Calculated properties

HISS gives C on N's site with added H near the interface of pseudomorphic Al0.25Ga0.75N on GaN(0001) (4.2 Å into the GaN from interface 1, the Ga face, (0001), of GaN against Al0.25Ga0.75N) (remark: one site in one model; not checked against measurements) an energy required to remove the H atom to a free neutral atom at fixed defect charge 0 of 3.45 eV, a binding energy relative to an isolated H atom (positive if bound) with the Fermi level at the valence band maximum of GaN of 3.03 eV, an energy released on binding a free H atom with the Fermi level in the middle of the GaN band gap of 2.54 eV and a binding energy with respect to free atomic hydrogen for a Fermi level at the GaN conduction-band edge (positive means favourable) of 0.51 eV.

HISS gives the H-decorated V_O near the interface between the (100) face of orthorhombic HfO2 and amorphous SiO2 (0.7 Å into the orthorhombic HfO2 from interface 1) (remark: one site in one model; not checked against measurements) an energy required to remove the H atom to a free neutral atom at fixed defect charge +1 of 3.83 eV, an energy required to remove the H atom to a free neutral atom at fixed defect charge 0 of 3.07 eV, an energy required to remove the H atom to a free neutral atom at fixed defect charge -1 of 3.33 eV and a binding energy (positive if bound) relative to a free H atom (Fermi level at the CBM of orthorhombic HfO2) of 3.05 eV.

DFT (r2SCAN) gives oxygen vacancy with incorporated hydrogen near the interface between amorphous HfO2 and the amorphous Al2O3 beneath it (5.0 Å into the amorphous Al2O3 from interface 1) (remark: one site in one model; includes a wider rearrangement of the stack; an unsure charge correction; not checked against measurements) an energy required to remove the H atom to a free neutral atom at fixed defect charge +1 of 3.56 eV.

DFT (r2SCAN) gives Si on Ga's site with added H near the interface of Al2O3 on GaN(0001) (3.5 Å into the GaN from interface 1, the Ga face, (0001), of GaN against Al2O3) (remark: one site in one model; the passivant doesn't stay bonded at the defect; its depth differs with its charge; not checked against measurements) a binding energy relative to an isolated H atom (positive if bound) with the Fermi level at the valence band maximum of GaN of 2.70 eV and an energy released on binding a free H atom with the Fermi level in the middle of the GaN band gap of 1.52 eV.